Calculated properties

[r2SCAN+rVV10] CeAgNa2Br8 [P-1, #2]: NN Ag–Br separation = 2.57 angstrom, NN Ce–Br separation = 2.76 angstrom, NN Na–Br separation = 2.85 angstrom
[r2SCAN+U] MgMn2(PO4)2 [P1]: NN P–O separation = 1.51 angstrom, NN Mg–O separation = 1.95 angstrom, NN Mn–O separation = 2.04 angstrom
[r2SCAN+rVV10] C6H18F4O2P2Si [P2_1/c, #14]: NN H–C separation = 1.09 angstrom, NN P–O separation = 1.53 angstrom, NN Si–F separation = 1.68 angstrom
[r²SCAN] Pa2F9 [I-43m, #217]: NN Pa–F separation = 2.19 angstrom
[r2SCAN+U] Ti2FeCsO6 [C2/c, #15]: NN Ti–O separation = 1.80 angstrom, NN Fe–O separation = 1.85 angstrom, NN Cs–O separation = 2.98 angstrom
[r2SCAN+rVV10] GeSCl2 [Pnna, #52]: NN Ge–Cl separation = 2.13 angstrom, NN Ge–S separation = 2.21 angstrom
[r2SCAN+rVV10] LaTlSe2 [P6_3/mmc, #194]: NN La–Se separation = 3.01 angstrom, NN Tl–Se separation = 3.34 angstrom
[r²SCAN] LAO (LaAlO3) [C2/c, #15]: NN Al–O separation = 1.74 angstrom, NN La–O separation = 2.29 angstrom
[r²SCAN] SnAu3Ca4 [Pmm2, #25]: nearest-neighbour Au–Au distance = 2.90 angstrom, NN Au–Sn separation = 2.96 angstrom, NN Ca–Au separation = 3.08 angstrom, NN Ca–Sn separation = 3.16 angstrom
[r²SCAN] Rh2Ni3La [Cmmm, #65]: nearest-neighbour Ni–Ni distance = 2.40 angstrom, NN Ni–Rh separation = 2.53 angstrom, NN La–Ni separation = 2.97 angstrom
[r²SCAN] Co6Fe5Si [Immm, #71]: NN Co–Si separation = 2.44 angstrom, NN Fe–Co separation = 2.44 angstrom
[r²SCAN] Y4PSe3 [Cmmm, #65]: NN Y–P separation = 2.73 angstrom, NN Y–Se separation = 2.88 angstrom
[r²SCAN] Ga4Au3Sr2Si2 [Cmmm, #65]: nearest-neighbour Si–Si distance = 2.45 angstrom, NN Au–Si separation = 2.46 angstrom, NN Au–Ga separation = 2.61 angstrom, NN Sr–Au separation = 3.31 angstrom
[r²SCAN] In4Ni2Sc5 [Pbam, #55]: NN Sc–Ni separation = 2.57 angstrom, NN Ni–In separation = 2.75 angstrom, NN Sc–In separation = 2.99 angstrom
[r²SCAN] Cu4NiLa [P-6m2, #187]: NN Ni–Cu separation = 2.50 angstrom, nearest-neighbour Cu–Cu distance = 2.51 angstrom, NN La–Ni separation = 2.93 angstrom
[r2SCAN+rVV10] tungsten(VI) dichloride dioxide (WO2Cl2) [Pmc2_1, #26]: NN W–O separation = 1.75 angstrom, NN W–Cl separation = 2.30 angstrom
[r2SCAN+U] OsScFe2O8 [Cmmm, #65]: NN Os–O separation = 1.86 angstrom, NN Fe–O separation = 1.93 angstrom, NN Sc–O separation = 2.02 angstrom
[r2SCAN+rVV10] CH7N7O4 [P-1, #2]: NN H–N separation = 1.01 angstrom, NN O–N separation = 1.22 angstrom, NN C–N separation = 1.32 angstrom, nearest-neighbour N–N distance = 1.36 angstrom
[r²SCAN] ScNiGe3 [Cmmm]: NN Ni–Ge separation = 2.23 angstrom, NN Sc–Ge separation = 3.00 angstrom
[r2SCAN+U] Rb3Co2F7 [I4/mmm]: NN Co–F separation = 2.03 angstrom, NN Rb–F separation = 2.83 angstrom
[r2SCAN+rVV10] C28H29ClCuN3O4 [P1, #1]: NN H–C separation = 1.08 angstrom, NN N–C separation = 1.35 angstrom, nearest-neighbour C–C distance = 1.38 angstrom, NN O–Cl separation = 1.45 angstrom, NN N–Cu separation = 2.00 angstrom
[r²SCAN] Al4Zn3Sr2Si [P-4m2, #115]: NN Zn–Al separation = 2.57 angstrom, NN Al–Si separation = 2.59 angstrom, NN Sr–Al separation = 3.30 angstrom
[r²SCAN] InTi4 [Immm, #71]: nearest-neighbour Ti–Ti distance = 2.74 angstrom, nearest-neighbour In–In distance = 2.98 angstrom
[r2SCAN+U+rVV10] V2O3F3 [Cm, #8]: NN V–O separation = 1.65 angstrom, NN V–F separation = 1.89 angstrom